Calculated properties

We ran HSE06 on r2SCAN geometries on a Zn atom (bonded to 4 O; to 5 O without the defect; 2.31 Å from the defect) at an O vacancy holding one H (charge +1; as H on metal; the missing O was bonded to 1 In, 1 Ga and 2 Zn; nearest metals Ga at 1.7 Å, Zn at 2.1 Å, Zn at 2.3 Å, In at 2.8 Å and Ga at 3.5 Å) in amorphous InGaZnO_x (In/Ga/Zn molar ratio 1/3/2) (remark: such values missed their lab check; a learned potential made the glass) and found that its ⁶⁷Zn NQCC (C_Q) is 27.2 MHz.
When tricarbonyl(cycloheptatriene)molybdenum adsorbed on amorphous Ta2O5 with 4.7×10¹⁴ OH/cm² (1.27 nm² periodic slab model) is calculated with r2SCAN+rVV10 (remark: not checked against measurements; one patch of a glass that a learned potential made; the slab has a lower form), the E_ads of the molecule (negative = bound) is -1.41 eV.
We ran r2SCAN+rVV10 on Li-B co-doped h-BN-like ZnO (16.7% Li, 16.7% B of cation sites), constrained to be planar (fully relaxed Zn32Li8B8O48 supercell, one special quasi-random structure) and found that its effective coordination number (ECN) of Zn is 3.8, its mean interatomic distance from Zn to its bonded neighbors is 1.978 Å, its effective coordination number (ECN) of Li is 3.6, its mean interatomic distance from Li to its bonded neighbors is 1.956 Å, its effective coordination number (ECN) of B is 3.1 and its mean interatomic distance from B to its bonded neighbors is 1.407 Å.
We ran r2SCAN ΔSCF on r2SCAN+rVV10 geometries on a surface Ta atom (bonded to 5 N, and to O of the adsorbate; 0.5 Å below the adsorbate-free surface's top heavy atom) beside reacted H2O (split into OH (on Ta) and H (on N)) on clean cubic TaN(100) in a distorted geometry (θ = 0.65 nm⁻²) (remark: its lab check passed, but had no case like this; the thin slab distorts; the surface is metastable, as it has a lower form; the slab is probably too thin, so it may be 0.4 eV off; its calibration, in a metal, may not carry over; other products may be lower) and found that its Ta 4f7/2 core-level binding energy relative to E_F (calibrated against one experimental peak) is 24.47 eV.
When Al-site Ge in tetragonal copper dialuminide (space group #140) is calculated with RPBE on r2SCAN geometries (remark: not checked against measurements), the heat of solution of germanium (references: bulk Ge and bulk Al) is 0.38 eV.
When a Zn atom (bonded to 5 O; to 4 O without the defect; 3.16 Å from the defect) at interstitial H (charge +1; as a hydroxyl; nearest metals Zn at 2.3 Å, Zn at 2.4 Å, Ga at 2.5 Å, Zn at 2.5 Å and Zn at 2.6 Å) in amorphous oxide of Ga and Zn in the atomic ratio 1:2 is calculated with HSE06 on r2SCAN geometries (remark: such values missed their lab check; a learned potential made the glass), the ⁶⁷Zn NQCC (C_Q) is 18.5 MHz.
When AlN(10-10), with one OH on each top Al and one H on each top N, after adsorbing 4.3 HF per nm² (in-plane supercell area: 0.93 nm2) is calculated with r2SCAN+rVV10 (remark: a rebuilt layer, which a real surface needn't reach; the starting surface has a lower form), the mean net atomic charge (Bader) of added H with 1 N neighbours is 0.40 e and the average H–N distance for added H with 1 bonded N neighbours is 1.025 Å.
We ran harmonic transition-state theory on RPBE//rev-vdW-DF2 on surface decomposition of COOH* to CO2* + H* on the Al termination of Al3Ti(110) (remark: further bonds break past the saddle) and found that its log10 k_fwd (s⁻¹) at 200 °C is 4.6, its log10 k_fwd (s⁻¹) at 300 °C is 6.0, its log10 k_fwd (s⁻¹) at 400 °C is 7.0 and its log10 of the reverse rate constant in s⁻¹ at 300 °C, per site at unit coverages is 5.1.
When an isolated system of one neutral molybdenum atom and one neutral tungsten atom (lowest state found, referenced to the free atoms) is calculated with scalar-relativistic Hartree-Fock (remark: not checked against measurements), the interaction potential at an internuclear distance of 0.8 Å is 624.0 eV, the interaction potential at an internuclear distance of 0.9 Å is 370.0 eV and the interaction potential at an internuclear distance of 1 Å is 221.4 eV.
When the reaction Si-C + NH3 → Si-NH2 + H-C of one molecule with one Si-C bond in hydrogenated amorphous silicon carbonitride (SiCN:H) with 21% H (modelled as Si46N32C26H28) (at one 1.92 Å bond picked for a low transition state, with the attacked Si bonded to 1 H, 1 N and 2 C, and the leaving C to 1 H and 3 Si at angles of 97°, 112° and 133° to the bond) is calculated with rev-vdW-DF2 on r2SCAN+rVV10 geometries (remark: the same calculation in r2SCAN+rVV10 missed its lab check on reaction energies; the glass is a bond-switching model; this glass's gap and easiest reactions may be those of defects), the E(product) − E(empty glass) − E(free molecule) is -0.23 eV.
When the gas-phase dissociation GeH2(NMe2)2 → GeH(NMe2)2 + H is calculated with r2SCAN-D4//ωB97X-D3(BJ) (remark: not checked against measurements), the bond dissociation energy at 0 K is 3.20 eV.
We ran HSE06 ΔSCF on r2SCAN+rVV10 geometries on a C atom (in C5H13O2Si; bonded to 3 H and O; one of 2 alike) of the adsorbed product of the step O-H* + Si(nPr)(OMe)3 → O-Si(nPr)(OMe)2* + MeOH on (101) surface of α-cristobalite SiO2 with a single-silanol density of 4.9 nm⁻² (θ = 0.61 nm⁻²) (remark: its lab check passed, but had no case like this; the product may have lower forms) and found that its C 1s XPS peak position on a binding-energy scale zeroed at the adsorbate-free surface's vacuum level and calibrated with one measured line is 292.31 eV.
We ran DFT-r2SCAN on B on Si's site next to F on C's site in 4H-SiC (space group P63mc) (4H polytype, charge 0, Cs symmetry, local vibrational mode: the highest of 2, mostly of atoms other than the defect's B and F, in a phonon gap) and found that its kinetic energy fraction of the mode localized on a C neighbor at 1.66 Å from the defect B is 0.40, its mode KE fraction on one nearby C is 0.07, its kinetic energy fraction of the mode localized on the larger contributor of the 2 C neighbors at 1.64 Å from the defect B is 0.05, its lesser of the fractional contributions to the mode kinetic energy from the 2 C neighbours 1.64 Å away from the B of the defect is 0.04 and its mode kinetic energy fraction on the defect B is 0.04.
We ran DD-r2SCAN on a Ti-site vacancy in anatase titanium dioxide (space group #141) (ground-state configuration in each charge state) (remark: not checked against measurements) and found that its relaxation volume of the defect with charge -4, electron chemical potential at the VBM is 3.4 Å3, its ΔV_rel (q = -4, E_F = E_C) is 4.4 Å3, its dΔE_f/dε for (001) in-plane biaxial strain (positive in tension), q = -4, ε_F = 0 at the VBM is -388 meV/% and its slope of defect formation energy vs. tensile strain, uniaxial stress along [100], charge -4, Fermi level at the valence band edge is -156 meV/%.
When substitutional In complexed with substitutional Sn in c-silicon (charge 0, spin 1/2, about C3v symmetry, nucleus: Si with 4 Si at 2.34 to 2.36 Å, 7.87 Å from the atom with the most spin, mean of 3 alike) is calculated with DD-PBE0 on HSE06 geometries (remark: the isotropic part lacks core polarization), the isotropic ²⁹Si hyperfine parameter A_iso is -4.75 MHz and the anisotropic ²⁹Si hyperfine constant b (A∥ = a + 2b) is -1.86 MHz.
When the gas-phase dissociation P(NMe2)2⁺ → P(NMe2)⁺ + NMe2 is calculated with ωB97M-V//ωB97X-D3(BJ) (remark: not checked against measurements), the D(0 K) is 4.17 eV.
When the reaction MoCl5 → MoCl4* + Cl* at a full inhibitor layer of acetic acid (bound by AcOH + OH* → C2H3O2* + H2O; 3.8 per nm²), less one molecule per cell, on disordered RuO2 layer on Ru(0001), with 3.8 OH per nm² (a model of ruthenium's native oxide) (1.57 nm² cell, gas at 10 Pa) is calculated with transition-state theory on r2SCAN+rVV10 (remark: not checked against measurements; one patch of a glass that a learned potential made; the reference layer relaxed to a lower form; with estimated vibrations), the lg(A/s⁻¹) for the forward reaction of the adsorbed reactant, T = 400 °C is 13.2 and the log k (base 10, k in s⁻¹) for the surface reaction from the adsorbed state at 400 °C is 10.7.
When the reaction SiH4(g) + Cl* → H* + SiH3Cl(g) (exchange with a surface group; the two bonds swap partners) at a surface Si atom on Cl-covered Si0.75Ge0.25(001)-2×1, strained to the lattice of Si (−1.0%) (2.36 nm² cell) is calculated with ωB97M-V//r2SCAN+rVV10 (remark: not checked against measurements; one random arrangement of the alloy), the activation energy from the adsorbed state is 1.63 eV, the apparent activation energy (TS relative to the separated reactants) is 1.48 eV and the backward barrier from the adsorbed products is 1.61 eV.
When gaseous InMe2(NMe2) (name: (dimethylamido)dimethylindium) is calculated with ωB97M-V without VV10//ωB97X-D3(BJ), the dipole moment μ is 0.85 D.
When an O atom (bonded to 1 In, 1 Ga and 2 Zn; 2.61 Å from the defect) at an O vacancy holding one H (charge -1; as H on metal; the missing O was bonded to 1 In, 1 Ga and 2 Zn; nearest metals Zn at 2.1 Å, In at 2.3 Å, Zn at 2.3 Å, Ga at 2.5 Å and Ga at 3.4 Å) in amorphous InGaZnO_x (In/Ga/Zn molar ratio 1/1/2) is calculated with DFT-r2SCAN (remark: not checked against measurements; a learned potential made the glass; metals trap two of the electrons, and in HSE06 such forms are almost never as stable as charge +1; includes a lasting rearrangement of the glass; without the cell's charged background, about 0.2 eV higher per unit of positive charge; with the core hole its sign may differ), the O 1s BE shift (initial state only) vs. mean O BE of the defect-free film is -0.01 eV and the initial-state O 1s core-level shift (CLS) from the same atom's binding energy in the pristine structure is -0.80 eV.
When the reaction Ni(tmeda)Cl2* → Ni(tmeda)Cl* + Cl* on Al/Ni-terminated NiAl(110) (tmeda: tetramethylethylenediamine) is calculated with harmonic transition-state theory on optB88-vdW//rev-vdW-DF2 (remark: the same calculation in rev-vdW-DF2 missed its lab check on barriers; further bonds break past the saddle), the log10 k_fwd (s⁻¹) at 200 °C is 10.2, the log10 k_fwd (s⁻¹) at 300 °C is 10.7, the log10 k_fwd (s⁻¹) at 400 °C is 11.0, the log10 of the reverse rate constant in s⁻¹ at 300 °C, per site at unit coverages is 3.3 and the log10 of the reaction probability per incident gas molecule at 300 °C is 0.0.
When the reaction [C2H3O2]* + Hf(OiPr)4 → OiPr* + [C2H3O2]Hf(OiPr)3 (Hf(OiPr)4 = tetraisopropoxohafnium) at a full inhibitor layer of acetic acid (bound by AcOH + NH2* → C2H3O2* + NH3; 4.3 per nm²) on amorphous Si3N4 with 4.3 NH2 and 4.3 NH per nm² (1.16 nm² cell, gas at 10 Pa) is calculated with transition-state theory on HSE06-D3(BJ)//r2SCAN+rVV10 (remark: not checked against measurements; crowded by its periodic images; its edge-sharing tetrahedra may be unusually reactive; one patch of a glass that a learned potential made; the slab has a lower form; with estimated vibrations), the log₁₀ of the net reaction rate per surface site (s⁻¹) at 150 °C, side reactions ignored is -26.1, the log₁₀ of the net reaction rate per surface site (s⁻¹) at 250 °C, side reactions ignored is -22.4 and the log₁₀ of the net reaction rate per surface site (s⁻¹) at 350 °C, side reactions ignored is -19.9.
We ran HSE06 ΔSCF on r2SCAN geometries on a random atom in amorphous InGaZnO_x (In/Ga/Zn molar ratio 4/1/1) (defects: none) (remark: not checked against measurements; a learned potential made the glass) and found that its mean O 1s core-level binding-energy shift over 32 sites (relative to the O mean in the defect-free film) is 0.02 eV, its ΔBE(O 1s) relative to the O mean in the defect-free film (min of 32 sites) is -0.47 eV, its O 1s BE shift vs. the defect-free film's O mean (highest of 32 sites) is 0.88 eV, its 1σ spread of the O 1s core-level binding-energy shift over 32 sites is 0.33 eV, its ΔE_B(O 1s) averaged over the 7 sites with a first coordination shell of 2 In and 1 Ga, measured from the mean O value in the film without defects is 0.00 eV and its O 1s XPS binding-energy shift from the element's average in the defect-free film (mean over the 3 sites with a bonding environment of 2 In, 1 Ga and 1 Zn) is 0.35 eV.
We ran r2SCAN-D4//ωB97X-D3(BJ) on the gas-phase dissociative ionization e⁻ + TeMeBr → TeMe⁺ + Br + 2 e⁻ (remark: not checked against measurements) and found that its 0 K thermochemical limit for the reaction is 10.50 eV.